Formula & Space group & Case & Theory & Remark & Result & experiment \\
\hline
ReSeTe & - & free-standing 2D crystal & HISS+SOC & - & computed maximum bandgap in the neighbourhood of the Fermi energy 1.747 eV; computed HOMO-LUMO gap 1.747 eV & - \\
Mg$_2$CuAs$_2$O$_8$ & P-1 & neutral oxygen vacancy (site 4 of 4), 26-site supercell & hybrid DFT (HSE06) & doubtful & computed maximum bandgap in the neighbourhood of the Fermi energy 3.059 eV & - \\
Mg$_3$V$_2$O$_8$ (magnesium vanadium oxide) & Cmce & sodium atom occupying a magnesium lattice site (site 2 of 2), 1 of 6 replaced & r2SCAN+D3(BJ) & - & computed maximum bandgap in the neighbourhood of the Fermi energy 3.424 eV; computed HOMO-LUMO gap 0.000 eV & undoped Mg3V2O8 (Cmce): optical gap 3.85 eV (fundamental absorption boundary, optical absorption) \\
orthorhombic GeSe & - & zinc atom occupying a germanium lattice site, 1 of 16 replaced & hybrid DFT (HSE06) & - & computed maximum bandgap in the neighbourhood of the Fermi energy 1.481 eV; computed HOMO-LUMO gap 1.481 eV & undoped GeSe (orthorhombic, Pnma): band gap 1.16 eV \\